[one-shot HSE06 on r2SCAN+rVV10 orbitals and geometries] substrate-free HfO2 film 8 cation layers thick, cut parallel to the (101) plane of the monoclinic P21/c crystal, before adsorption (remark: not checked against measurements; the k-mesh can miss a band edge): electron affinity (from the bulk band edge, mean of both faces) = 1.29 eV
[r2SCAN+rVV10] substrate-free Hf0.5Zr0.5O2 film 5 cation layers thick, cut parallel to the (111) plane of the monoclinic P21/c crystal, interleaved Hf and Zr planes, top and bottom surfaces each with 3 H2O adsorbed per 49 Å² cell (remark: not checked against measurements; sensitive to the arrangement of H; the k-mesh can miss a band edge): electron affinity (from the bulk band edge, face with the higher vacuum level) = 2.46 eV, electron affinity (from the bulk band edge, face with the lower vacuum level) = 2.42 eV
[r2SCAN+rVV10] substrate-free ZrO2 film 8 cation layers thick, cut parallel to the (-101) plane of the monoclinic P21/c crystal, HCl uptake: 3 per 35 Å² per face (remark: not checked against measurements; sensitive to the arrangement of H; the k-mesh can miss a band edge): electron affinity (from the bulk band edge, mean of both faces) = 4.34 eV